DFT results

crystal  space group  case  functional  length of the most stretched Mo–Mo bond at 17.5% shear strain [Å]  length of the most stretched Mo–Mo bond at 19.2% shear strain [Å]  length of the most stretched Mo–Mo bond at 21% shear strain [Å]
cubic molybdenum (Mo)  Im-3m  under a constant hydrostatic pressure of 8 GPa, in shear on (112) along [-1-11], other stresses relaxed, stress and strain counted from the hydrostatic state  r2SCAN meta-GGA  3.385  3.415  3.444